DFT (r2SCAN) gives AlTi₄C₂O [Amm2, No. 38] a calculated VBM–CBM gap of 0.00 eV.

hybrid DFT (HSE06) gives the (100) face of MgLaSn intermetallic [I4/mmm, No. 139] (6.8 Å film) (remark: doubtful) an electronic density of states near the Fermi level (within about 0.2 eV) of 0.727 states/eV per atom.